Simulation summary

| Formula | Space group | System | Theory | Remark | Result |
|---|---|---|---|---|---|
| AuCu4Sn3 | Pmm2 | silver substitutional on gold, substituted fraction x = 1/4 | HSE06 | - | substitution energy 0.29 eV |
| (110)-oriented Y2PtAg surface | P4/mmm | 7.4 Å slab | HSE06 | - | calculated energy band gap 0.00 eV |
| Mg2TiGa | P4/mmm | neutral interstitial xenon, 32-atom supercell | r2SCAN | - | maximum host-atom displacement 3.073 Å |
| NiPtAl | Pnma | - | r2SCAN+rVV10 | doubtful: it includes the strain energy of another functional's geometry | formation energy -0.76 eV atom⁻¹ |
| Lu2Cu2Co2AsP3 | C2 | - | SevenNet-l3i5 (machine-learned potential) | - | average volume per atom 14.5 Å³ per atom |
| Sr2PdCu4Sb3 | C222 | arsenic substitutional on antimony (4-fold site), substituted fraction x = 1/9 | PBEsol | - | density of states N(E) averaged over approximately E_F ± 0.4 eV 0.296 states/eV per atom |
| ordered HfS0.25SeTe0.75 | P1 | - | HSE06+D3(BJ) | - | density of states N(E) averaged over approximately E_F ± 0.4 eV 0.123 states/eV per atom |
| CoAl2Si2 | C2/m | (010) surface, 5.5 Å film | r2SCAN | - | work function 4.81 eV |